Computed values

DFT (PBEsol) predicts that the band of the symmetric C-H stretch of CH3 bonded to C (2 modes per cell) at the reacting site before the step O-H* + (O)2Hf(NEtMe)2* → (O)3Hf(NEtMe)* + HNEtMe (earlier: Hf(NEtMe)4 binds at O-H and loses NEtMe as HNEtMe, then the grafted group loses NEtMe as HNEtMe to another O-H) on amorphous SiO2 with 4.1 OH per nm² (1.5 nm² cell) (remark: such values missed their lab check in r2SCAN+rVV10; one small patch, and a learned potential made the glass) has a mean harmonic wavenumber weighted by IR intensity of 2931 cm^-1.